Calculated properties

| crystal | space group | case | functional | remark | energy relative to the ordered Cm structure [meV atom⁻¹] |
|---|---|---|---|---|---|
| Pt3Se2Te4 | C2/m | ordered, space group C2/m, 39% unlike pairs | optB88-vdW | doubtful: it includes the strain energy of another functional's geometry | 10.57 |